initially clean Au(100) after adsorption of 8.9 Br atoms per nm², reaction Br(g) → Br(surface), 1.34 nm² surface cell; rev-vdW-DF2//r2SCAN+rVV10 (remark: r2SCAN+rVV10 missed its lab check; a rebuilt layer, which a real surface needn't reach); cumulative average reaction energy up to this coverage, starting from zero -2.16 eV
initially bare cubic TaN(100), after replacing 7.8 N per nm² by O, reaction N(surface) + 1/2 O2(g) → O(surface) + 1/2 N2(g), 0.77 nm² surface cell; r2SCAN+rVV10 (remark: not checked against measurements; a rebuilt layer, which a real surface needn't reach; the starting surface has a lower form); cumulative average reaction energy up to this coverage, starting from zero -2.65 eV
initially clean W(110) after adsorption of 1.2 Cl atoms per nm², reaction 1/2 Cl2(g) → Cl(surface), 0.85 nm² surface cell; RPBE//r2SCAN+rVV10 (remark: r2SCAN+rVV10 missed its lab check); cumulative average reaction energy up to this coverage, starting from zero -2.35 eV
initially bare TiN(100) after replacing 2.8 N per nm² with O, reaction N(surface) + H2O(g) + 1/2 H2(g) → O(surface) + NH3(g), 0.71 nm² surface cell; r2SCAN+rVV10 (remark: not checked against measurements); cumulative average reaction energy up to this coverage, starting from zero -0.52 eV; incremental reaction energy, averaged from 1.4 per nm² up to this coverage -0.46 eV
OH/H2O-terminated GaN(0001) (3:1, one ligand on every top Ga) after OH-to-Cl exchange at 2.9 sites/nm², reaction OH(surface) + 1/2 Cl2(g) → Cl(surface) + 1/2 O2(g) + 1/2 H2(g), 1.05 nm² surface cell; r2SCAN+rVV10 (remark: not checked against measurements; the polar slab has an unscreened field; the starting surface has a lower form); cumulative average reaction energy up to this coverage, starting from zero 0.95 eV
F-adsorbed Si(100) (θ = 10.2 F/nm², clean starting surface: p(2×2), buckled dimers), reaction F(g) → F(surface), 1.18 nm² surface cell; r2SCAN+rVV10 (remark: this method missed its lab check on metals; a rebuilt layer, which a real surface needn't reach); cumulative average reaction energy up to this coverage, starting from zero -5.54 eV
initially clean Ag(100) after adsorption of 12.0 Cl atoms per nm², reaction Cl(g) → Cl(surface), 1.33 nm² surface cell; r2SCAN+rVV10 (remark: this method missed its lab check; a rebuilt layer, which a real surface needn't reach); cumulative average reaction energy up to this coverage, starting from zero -2.97 eV
rearranged form of bare β-Ga2O3(010), after replacing 7.3 O per nm² by S, reaction O(surface) + 1/2 S2(g) → S(surface) + 1/2 O2(g), 1.37 nm² surface cell; r2SCAN+rVV10 (remark: not checked against measurements; a rebuilt layer, which a real surface needn't reach); cumulative average reaction energy up to this coverage, starting from zero 0.88 eV
otherwise bare amorphous InGaZnO4 slab carrying 0.9 adsorbed HCl per nm², reaction HCl(g) → HCl(surface, split or whole), 1.16 nm² surface cell; RPBE//r2SCAN+rVV10 (remark: not checked against measurements; one patch of a glass that a learned potential made); cumulative average reaction energy up to this coverage, starting from zero -1.84 eV
initially bare bixbyite In2O3(111), after adsorbing 10.1 HBr per nm², reaction HBr(g) → HBr(surface, split or whole), 1.78 nm² cell; HSE06//r2SCAN+rVV10 (remark: not checked against measurements; a rebuilt layer, which a real surface needn't reach); cumulative average reaction energy up to this coverage, starting from zero -1.29 eV; incremental reaction energy, averaged from 6.8 per nm² up to this coverage -0.66 eV
otherwise clean (10-10) surface of β-Si3N4 at an adsorbed HF coverage of 1.5 nm⁻², reaction HF(g) → HF(surface, split or whole), 1.32 nm² surface cell; r2SCAN+rVV10 (remark: not checked against measurements; a rebuilt layer, which a real surface needn't reach); cumulative average reaction energy up to this coverage, starting from zero -4.90 eV; incremental reaction energy, averaged from 0.8 per nm² up to this coverage -5.01 eV
hydroxylated α-quartz SiO2(0001) with 9.7 geminal silanols per nm², after adsorption of 5.6 HCl per nm², reaction HCl(g) → HCl(surface, split or whole), 1.44 nm² surface cell; RPBE//r2SCAN+rVV10 (remark: not checked against measurements); cumulative average reaction energy up to this coverage, starting from zero 0.01 eV; incremental reaction energy, averaged from 4.2 per nm² up to this coverage 0.07 eV
initially clean Al(110) after adsorption of 26.7 H atoms per nm², reaction 1/2 H2(g) → H(surface), 0.90 nm² surface cell; rev-vdW-DF2//r2SCAN+rVV10 (remark: r2SCAN+rVV10 missed its lab check; a rebuilt layer, which a real surface needn't reach); cumulative average reaction energy up to this coverage, starting from zero -0.02 eV; incremental reaction energy, averaged from 17.8 per nm² up to this coverage -0.09 eV
Cl-adsorbed Ge(100) (θ = 4.7 Cl/nm², clean starting surface: p(2×2), buckled dimers), reaction 1/2 Cl2(g) → Cl(surface), 1.28 nm² surface cell; RPBE//r2SCAN+rVV10 (remark: r2SCAN+rVV10 missed its lab check on metals); cumulative average reaction energy up to this coverage, starting from zero -1.77 eV; incremental reaction energy, averaged from 3.1 per nm² up to this coverage -1.71 eV
reconstructed, F-bearing fluorinated monoclinic ZrO2(-111) after substitution of F for O (3.0 O sites per nm², 2 F per site), reaction O(surface) + F2(g) → 2 F(surface) + 1/2 O2(g), 1.33 nm² surface cell; RPBE//r2SCAN+rVV10 (remark: not checked against measurements; a rebuilt layer, which a real surface needn't reach); cumulative average reaction energy up to this coverage, starting from zero -3.99 eV
initially clean Ru(0001) after adsorption of 15.9 S atoms per nm², reaction 1/2 S2(g) → S(surface), 0.76 nm² surface cell; rev-vdW-DF2//r2SCAN+rVV10 (remark: r2SCAN+rVV10 missed its lab check; a rebuilt layer, which a real surface needn't reach); cumulative average reaction energy up to this coverage, starting from zero -1.95 eV; incremental reaction energy, averaged from 11.9 per nm² up to this coverage -0.85 eV